Calculated properties

| Crystal | Space group | Theory | Cross-section at the first peak of the N K edge with a whole hole [Mb] | First peak of the N K edge with a whole hole [eV] | First inflection of the N K edge with a whole hole [eV] | Tallest peak of the N K edge with a whole hole [eV] |
|---|---|---|---|---|---|---|
| F3H4MgN | No. 115 | r2SCAN, with a whole hole | 7.084 | 406.1 | 405.6 | 406.1 |